Calculated properties

tetragonal CsO2 (I4/mmm); PBE0 (remark: in its own antiferromagnetic order); net magnetization 0.00 μB per atom